Simulation summary

formula & system & functional & remark & result \\
\hline
β-Si3N4(0001) with NH2 and NH coverages of 6.0 and 6.0 nm⁻² & etch step (*N)2(*NH)ZrF + HF(g) + H2O(g) → (*N)2ZrF2···*NH2 + H2O(g) (HF adding across the Zr-N back bond (to *NH), with H2O as the proton's relay; Zr in place of the reacting Si atom; the site also has a dative bond to *NH), supercell cross-section 1.50 nm² & RPBE//r2SCAN+rVV10 & r2SCAN+rVV10 missed its lab check on barriers & reverse activation barrier measured from an intermediate state 1.05 eV \\
α-cristobalite SiO2(101) surface with 4.9 single silanol groups/nm² & reaction O-SiHCl2* + OH → O-SiCl2* + H2O (hydrogen abstraction by a radical; following O-H* + SiHCl3 → O-SiHCl2* + HCl; the grafted Si is bonded to one O of the surface), slab area 1.63 nm² per cell & r2SCAN+rVV10 & not checked against measurements; a higher saddle may lie on the way; depends by tenths of an eV on whether the radical is hydrogen-bonded; depends on whether the radical takes a hydrogen bond; the saddle covers only a later part of the step; the saddle covers only part of the step & reverse energy barrier from the product state before desorption 1.11 eV \\
otherwise H-passivated Ge(001)-2×1 surface & reaction SiH2CH3* + H* → SiH2* + CH4(g) (elimination from an adsorbed fragment; the group's CH3 leaves with the other site's H) at neighbouring atoms of two dimers in one row (Ge-SiH2CH3 and Ge-H), periodic surface cell, 2.56 nm² & HSE06-D3(BJ)//r2SCAN+rVV10 & not checked against measurements; a lower path may exist; a spin crossing wasn't calculated; a state with two lone dangling bonds may have a lower, spin-polarized form; other bonds change too; the path's product lies well above the lowest & energy barrier of the reverse surface reaction, from adsorbed products 1.13 eV \\